B2GP-PLYP-D3(BJ)//ωB97X-D3(BJ) gives the gas-phase dissociative ionization e⁻ + WOF4(NHMe2) → WOF4⁺ + HNMe2 + 2 e⁻ (remark: not checked against measurements) a thermochemical threshold energy at 0 K of 14.40 eV. r2SCAN-D4//ωB97X-D3(BJ) predicts that the gas-phase dissociative electron attachment e⁻ + InCl(OH)2 → In(OH)2⁻ + Cl (remark: not checked against measurements) has a thermochemical threshold energy at 0 K of 1.41 eV. ωB97M-V//ωB97X-D3(BJ) predicts that the gas-phase ion-pair formation e⁻ + TiCl4(OMe2) → TiCl4⁻ + Me2O⁺ + e⁻ (remark: not checked against measurements) has a thermochemical threshold energy at 0 K of 7.04 eV. B2GP-PLYP-D3(BJ)//ωB97X-D3(BJ) predicts that dissociative electron ionisation of an isolated GeF molecule into Ge⁺, neutral F and 2 outgoing electrons (remark: not checked against measurements) has a thermochemical threshold energy at 0 K of 12.98 eV. r2SCAN-D4//ωB97X-D3(BJ) gives the gas-phase dipolar dissociation e⁻ + SnF4(NH3) → SnF4⁻ + NH3⁺ + e⁻ (remark: not checked against measurements) a thermochemical threshold energy at 0 K of 8.61 eV. ωB97M-V//ωB97X-D3(BJ) gives the gas-phase dissociative electron attachment e⁻ + GeHEt → GeH⁻ + C2H5 (remark: not checked against measurements) a thermochemical threshold energy at 0 K of 1.46 eV. PBE0-D3(BJ)//ωB97X-D3(BJ) gives the electron-induced heterolytic cleavage CFI → CF⁺ + I⁻ in the gas phase (remark: not checked against measurements) a thermochemical threshold energy at 0 K of 8.45 eV. ωB97M-V//ωB97X-D3(BJ) predicts that the H⁻ + BH(AsH3)⁺ (rearranged) ion-pair channel of gas-phase BH2(AsH3) under electron impact (remark: not checked against measurements; the neutral has a lower form) has a thermochemical threshold energy at 0 K of 9.65 eV. B2GP-PLYP-D3(BJ)//ωB97X-D3(BJ) predicts that the gas-phase dissociative electron attachment e⁻ + AsOBr → AsO + Br⁻ (remark: not checked against measurements) has a thermochemical threshold energy at 0 K of -0.42 eV. ωB97M-V//ωB97X-D3(BJ) gives the gas-phase dissociative electron attachment e⁻ + GaMe → Ga⁻ + CH3 (remark: not checked against measurements; an atom's spin-orbit lowering may be too small) a thermochemical threshold energy at 0 K of 2.49 eV. B2GP-PLYP-D3(BJ)//ωB97X-D3(BJ) gives the gas-phase dissociative electron attachment e⁻ + Hf(iPr)(OMe)3 → Hf(OMe)3⁻ + iPr (remark: not checked against measurements) a thermochemical threshold energy at 0 K of 2.61 eV. B2GP-PLYP-D3(BJ)//ωB97X-D3(BJ) predicts that the gas-phase dissociative electron attachment e⁻ + BMeCl2 → BCl2⁻ + CH3 (remark: not checked against measurements) has a thermochemical threshold energy at 0 K of 3.21 eV. B2GP-PLYP-D3(BJ)//ωB97X-D3(BJ) gives the gas-phase dissociative electron attachment e⁻ + MoO2Cl(NEt2) → MoO2(NEt2) + Cl⁻ (remark: not checked against measurements) a thermochemical threshold energy at 0 K of 1.02 eV. B2GP-PLYP-D3(BJ)//ωB97X-D3(BJ) predicts that the gas-phase dissociative electron attachment e⁻ + TaCl4(SMe) → TaCl4 + SMe⁻ (remark: not checked against measurements) has a thermochemical threshold energy at 0 K of 1.21 eV. B2GP-PLYP-D3(BJ)//ωB97X-D3(BJ) gives the gas-phase dissociative ionization e⁻ + ScCl3 → ScCl2⁺ + Cl + 2 e⁻ (remark: not checked against measurements) a thermochemical threshold energy at 0 K of 12.32 eV. B2GP-PLYP-D3(BJ)//ωB97X-D3(BJ) gives the gas-phase dissociative ionization e⁻ + Co(EtCp) → Co⁺ + EtCp + 2 e⁻ (remark: not checked against measurements) a thermochemical threshold energy at 0 K of 10.29 eV. B2GP-PLYP-D3(BJ)//ωB97X-D3(BJ) gives the gas-phase dissociative electron attachment e⁻ + SiCpCl2 → SiCl2⁻ + Cp (remark: not checked against measurements) a thermochemical threshold energy at 0 K of 0.21 eV. PBE0-D3(BJ)//ωB97X-D3(BJ) gives dissociative ionization of gaseous CH2CHO into CHCHO + H⁺ + 2 e⁻ by electron impact (parent molecule: vinoxy radical) (remark: not checked against measurements; a species has a lower, rearranged form) a thermochemical threshold energy at 0 K of 18.22 eV. CCSD(T)//ωB97X-D3(BJ) gives the gas-phase dissociative electron attachment e⁻ + AlMe(NH2)2 → Al(NH2)2 + CH3⁻ (remark: not checked against measurements) a thermochemical threshold energy at 0 K of 3.57 eV. PBE0-D3(BJ)//ωB97X-D3(BJ) predicts that Pd⁻ formation via the gas-phase ion-pair process Pd(CO) + e → Pd⁻ + CO⁺ + e (remark: not checked against measurements) has a thermochemical threshold energy at 0 K of 15.37 eV. r2SCAN-D4//ωB97X-D3(BJ) predicts that dissociative ionization of gaseous GeHI2 into GeI2 + H⁺ + 2 e⁻ by electron impact (remark: not checked against measurements) has a thermochemical threshold energy at 0 K of 15.19 eV. B2GP-PLYP-D3(BJ)//ωB97X-D3(BJ) predicts that e + GaHFCl → F + GaHCl+ + 2e (dissociative ionization, gas phase) (remark: not checked against measurements) has a thermochemical threshold energy at 0 K of 12.94 eV. B2GP-PLYP-D3(BJ)//ωB97X-D3(BJ) predicts that the gas-phase dissociative ionization e⁻ + TiOBr → TiBr⁺ + O + 2 e⁻ (remark: not checked against measurements) has a thermochemical threshold energy at 0 K of 14.13 eV. ωB97M-V//ωB97X-D3(BJ) predicts that the gas-phase dissociative ionization e⁻ + CHCl2I → CCl2I + H⁺ + 2 e⁻ has a thermochemical threshold energy at 0 K of 17.36 eV.